Simulation summary

Crystal  Space group  Functional  Remark  Energy to give off solid Te [eV per Te atom]
calcium magnesium telluride CaMg3Te4  P4/mmm  r2SCAN+rVV10  the crystal is unstable  1.91